r2SCAN+rVV10 gives the short-circuited Mo(110)/Pca2_1-Hf₀.₅Zr₀.₅O₂(001)/Mo(110) heterostructure (8 cation planes thick, ordered alloy, at -2% biaxial strain, bcc Mo strained to fit the film, abrupt single-domain model, polarization counted from cubic fluorite, at the interface that the polarization points toward) (remark: not checked against measurements) an interfacial O–Mo contact density (O in the film, Mo in the electrode) of 9.2 per nm², a smallest interatomic separation between film-side O and electrode-side Mo of 2.06 Å, a mean separation of film O and electrode Mo atoms in contact across the interface of 2.12 Å, an interfacial Zr–Mo contact density (Zr in the film, Mo in the electrode) of 15.8 per nm², a smallest interatomic separation between film-side Zr and electrode-side Mo of 2.84 Å and a mean separation of film Zr and electrode Mo atoms in contact across the interface of 3.26 Å.